First-principles data

Formula  Space group  Case  experiment  Functional  Result
AlInAg₂O₄  P2/m, monoclinic  -  -  DFT-r2SCAN  density 6.83 g/cm³; energy above competing phases 56 meV/atom; cohesive energy 4.54 eV/atom
NpBaO₄  Pbcm, orthorhombic  -  -  DFT-r2SCAN  density 7.62 g/cm³; energy above competing phases -70 meV/atom; cohesive energy 6.25 eV/atom
Ga₈Ti₁₂PN₃  R32, rhombohedral  treated as non-magnetic  -  DFT-r2SCAN  density 5.95 g/cm³; cohesive energy 4.97 eV/atom; states at Fermi level 0.656 per eV per atom
CrGe₇As₈Te₂₀  P1, triclinic  -  -  r2SCAN+rVV10  density 6.24 g/cm³; energy above competing phases 46 meV/atom; cohesive energy 2.99 eV/atom
Sn₄RhMg  I4/mcm, tetragonal  -  -  r2SCAN+rVV10  density 7.57 g/cm³; energy above competing phases 42 meV/atom; cohesive energy 3.83 eV/atom; states at Fermi level 0.44 per eV per atom
IrSrBa₂O₆  C2/m, monoclinic  -  -  r2SCAN+rVV10  density 6.98 g/cm³; energy above competing phases -58 meV/atom; cohesive energy 5.48 eV/atom
Sn₈Cd₇MoSb₈As₈  P1, triclinic  -  -  r2SCAN+rVV10  density 5.74 g/cm³; energy above competing phases 91 meV/atom; cohesive energy 2.84 eV/atom
ZnO (zinc oxide)  P4₂/mmc, tetragonal  -  ZnO (hexagonal, P63mc): cohesive energy 3.7563 eV per atom (0 K); ZnO (zincite, P63mc): density 5.6 g/cm³ (synthetic)  DFT-r2SCAN  density 5.72 g/cm³; cohesive energy 3.45 eV/atom; states at Fermi level 0.016 per eV per atom
CuLaBaS₃  Pnma, orthorhombic  -  -  r2SCAN+rVV10  density 5.15 g/cm³; energy above competing phases -57 meV/atom; cohesive energy 5.32 eV/atom
Sn₁₆Be₁₅OsAs₃₂  P4̄, tetragonal  -  -  DFT-r2SCAN  density 5.35 g/cm³; energy above competing phases 43 meV/atom; cohesive energy 3.47 eV/atom; states at Fermi level 0.08 per eV per atom
Fe₂VB₄  Immm, orthorhombic  -  -  DFT-r2SCAN  density 6.13 g/cm³; energy above competing phases 3 meV/atom; cohesive energy 6.02 eV/atom; states at Fermi level 0.38 per eV per atom
SrTiB₂O₆  R3̄, rhombohedral  -  -  DFT-r2SCAN  density 3.73 g/cm³; energy above competing phases 8 meV/atom; cohesive energy 6.64 eV/atom
Ga₄Cu₄Sc₃  Immm, orthorhombic  -  -  DFT-r2SCAN  density 6.29 g/cm³; energy above competing phases 38 meV/atom; cohesive energy 4.01 eV/atom; states at Fermi level 0.65 per eV per atom
AuCs₄Cl₃  P4/mmm, tetragonal  -  -  r2SCAN+rVV10  density 4.98 g/cm³; energy above competing phases 5 meV/atom; cohesive energy 3.19 eV/atom
AlIn₂N₃  Cmc2₁, orthorhombic  -  -  DFT-r2SCAN  density 6.09 g/cm³; energy above competing phases 12 meV/atom; cohesive energy 4.39 eV/atom
PbSr₄As₄  P4̄3n, cubic  -  -  r2SCAN+rVV10  density 5.07 g/cm³; energy above competing phases 83 meV/atom; cohesive energy 3.65 eV/atom
In2SiTe  I-42d  -  -  r2SCAN+rVV10  density 5.08 g/cm³; energy above competing phases 81 meV/atom; cohesive energy 3.29 eV/atom
Pt3Bi4Te2  P31m  -  -  r2SCAN+rVV10  density 11.77 g/cm³; energy above competing phases 27 meV/atom; cohesive energy 4.04 eV/atom; states at Fermi level 0.38 per eV per atom
Ga₅CuTe₈  C2, monoclinic  -  -  r2SCAN+rVV10  density 5.72 g/cm³; energy above competing phases -5 meV/atom; cohesive energy 3.18 eV/atom
Ni₁₄FeTi  P4/mmm, tetragonal  -  -  DFT-r2SCAN  density 8.88 g/cm³; energy above competing phases 43 meV/atom; cohesive energy 4.74 eV/atom; states at Fermi level 1.12 per eV per atom
ZnCu₁₅La₁₆Sb₃₂  I4̄2m, tetragonal  -  -  DFT-r2SCAN  density 7.35 g/cm³; energy above competing phases -1 meV/atom; cohesive energy 4.03 eV/atom; states at Fermi level 0.29 per eV per atom
HfZrRu2  Fm-3m  -  -  DFT-r2SCAN  density 11.47 g/cm³; energy above competing phases 1 meV/atom; cohesive energy 6.95 eV/atom; states at Fermi level 0.19 per eV per atom
ScSbSe₃  R3m, rhombohedral  -  -  optB86b-vdW  density 5.28 g/cm³; energy above competing phases 28 meV/atom
BaPd3Au2  P6/mmm  -  -  DFT-r2SCAN  density 11.47 g/cm³; energy above competing phases -10 meV/atom; cohesive energy 4.06 eV/atom; states at Fermi level 0.51 per eV per atom
Sr₅O₄  I4/m, tetragonal  -  -  DFT-r2SCAN  density 4.60 g/cm³; energy above competing phases 94 meV/atom; cohesive energy 4.81 eV/atom
YRuSi2  P21/m  -  -  DFT-r2SCAN  density 5.79 g/cm³; energy above competing phases -2 meV/atom; cohesive energy 5.84 eV/atom; states at Fermi level 0.37 per eV per atom
CuSn2Sb3  Cm  -  -  r2SCAN+rVV10  density 6.70 g/cm³; energy above competing phases 93 meV/atom; cohesive energy 3.16 eV/atom; states at Fermi level 0.38 per eV per atom
La7InAl7TiO24  P1  -  -  r2SCANh  density 6.35 g/cm³; energy above competing phases 97 meV/atom
Pd5Te6  C2/m  -  -  DFT-r2SCAN  density 8.23 g/cm³; energy above competing phases 76 meV/atom; cohesive energy 3.39 eV/atom; states at Fermi level 0.62 per eV per atom
Sn₃Ti₅  P6₃/mcm, hexagonal  -  -  r2SCAN+rVV10  density 6.58 g/cm³; energy above competing phases 1 meV/atom; cohesive energy 4.80 eV/atom; states at Fermi level 0.67 per eV per atom
Sn₇NiPb₂₄Te₃₂  R3m, rhombohedral  -  -  r2SCAN+rVV10  density 7.66 g/cm³; energy above competing phases 26 meV/atom; cohesive energy 3.28 eV/atom; states at Fermi level 0.00 per eV per atom
Cu₂LaSb₂  Cmcm, orthorhombic  -  -  DFT-r2SCAN  density 7.54 g/cm³; energy above competing phases 53 meV/atom; cohesive energy 3.98 eV/atom; states at Fermi level 0.25 per eV per atom